Computed values

| Compound | Symmetry | Functional | Remark | Energy relative to the composition-weighted average of BaCrO$_{4}$ and PbCrO$_{4}$ in their I41/a forms [meV/atom] |
|---|---|---|---|---|
| tetragonal BaPbCr$_{2}$O$_{8}$ | I-4, tetragonal | PBEsol+U | doubtful: it includes the strain energy of another functional's geometry | 6.828 |